Computed values

Task: estimate the SCAN result for ordered HfIn0.5Al0.5 in I-4m2.
Answer: formation enthalpy -0.31 eV/atom

Task: estimate the AM05 result for MgGeS2 in R-3m.
Answer: orientationally averaged effective hole mass (harmonic average) 0.633 m₀

Q: What does PBEsol give for Hg3Zn4Se7 in I-4m2 (remark: without LO-TO splitting)?
A: The highest Γ-point phonon frequency is 220 cm⁻¹.

Task: estimate the r2SCAN0+SOC result for Li2Nb2Se3Te in P3m1.
Answer: theoretical energy gap 1.65 eV

Task: estimate the PBEsol result for CaTiPt2Sn in I-4m2 (in the unit cell of CaTiPt2Al).
Answer: min. optical phonon freq. at Γ (imag. as negative) 84.31 cm⁻¹

Task: estimate the r²SCAN result for RhPt2Zn3 in P4/mmm.
Answer: ρ_calc 13.83 g/cm^3, ⟨dNN⟩ 2.601 Å, length of lattice vector a 3.030 Å, lattice constant c 9.016 Å and mean distance between the platinum site and the 14 closest atoms 2.804 Å

Task: estimate the TPSS result for ordered Ba0.25Sr0.75O in Cmmm.
Answer: formation enthalpy -2.72 eV/atom

Q: What does PBEsol+SOC give for CrMn2Pt in P4/mmm (remark: doubtful)?
A: The DOS within ~0.2 eV of EF is 0.890 states/eV per atom, the largest local spin magnetic moment μ_spin is 2.083 Bohr magnetons and the largest single-atom μ_orb (magnitude) is 0.030 Bohr magnetons.

Q: What does HSE06 give for BaZn2O3 in Immm?
A: The average volume per atom is 13.4 Å^3/atom.

Q: What does r²SCAN give for ordered GeAs0.25P0.75 in I4mm?
A: The average volume per atom is 18.5 Å^3/atom.

Task: estimate the LDA result for TaPt in Pmma (+2% [001] uniaxial strain).
Answer: DOS within ~0.2 eV of EF 0.846 states/eV per atom and mean Fermi speed 3.825 10⁵ m/s

Q: What does HSE06+D3(BJ) give for ordered MoS0.5Se1.5 in C2/m?
A: The formation enthalpy is -0.84 eV/atom.

Task: estimate the r²SCAN result for CuInSn in P4/nmm.
Answer: formation enthalpy 0.00 eV/atom

Task: estimate the r²SCAN result for NiIn2 in I4/mcm (remark: doubtful).
Answer: DOS within ~0.2 eV of EF 0.416 states/eV per atom

Task: estimate the SOGGA result for CoPtSi4 in P4/mmm.
Answer: average volume per atom 13.9 Å^3/atom

Task: estimate the PBEsol result for ScSbO4 in Cmmm.
Answer: average electron effective mass 0.33 m₀